According to HSE, PtNi₃Fe₂ [P4/mmm, no. 123] (remark: doubtful: it relaxed to a cell whose proportions differ from the given one's by over 8%) has an atomic volume of 12.4 Å3/atom.
At the PET-OMat-S (machine-learned potential) level, HfSc₂Se₄ [Cmmm, no. 65] shows a formation enthalpy of -1.56 eV/atom.
At the PBEsol+D3 level, Au₃Rb₂CsAs₂ [R-3m, no. 166] shows a hole conductivity effective mass (directional harmonic mean) of 0.583 m0.
At the optB88-vdW level, Ag₂Cu₃Ni [P-3m1, no. 164] (+1% [0001] uniaxial strain) shows a density of electronic states g(E) within roughly 0.2 eV on either side of the Fermi level of 0.477 states/eV per atom, an E_strain of 0.789 meV atom⁻¹ and a uniaxial stress (+ tensile, − compressive) of 1.494 GPa.
According to MVS, ordered Hf₀.₅Zr₀.₅Se₁.₅Te₀.₅ [P3m1, no. 156] (-0.75% [1-100] uniaxial strain) has a density of electronic states g(E) within roughly 0.2 eV on either side of the Fermi level of 0.100 states/eV per atom.
At the vdW-DF2 level, Al₃GaN₃P [Amm2, no. 38] shows a theoretical E_g of 0.00 eV.
According to PET-MAD-S 1.6+D3(BJ) (machine-learned potential), Fr₆H₂Br₃Cl [Cm, no. 8] has a bulk elastic modulus of 12 GPa.
According to GGA-PBEsol, Co₂LiP₂ [I4/mmm, no. 139] has an atomic volume of 12.1 Å3/atom.